{"formula": "La2Fe2CSi2", "sg": "C2/m", "xc": "r²SCAN", "volumetric mass density [g/cm³]": 6.114, "mean nearest-neighbour distance [Å]": 2.195, "length of lattice vector a [Å]": 10.95, "unit-cell parameter b [Å]": 3.998, "c lattice constant [Å]": 7.106, "cell angle beta (conventional cell) [deg]": 126.9}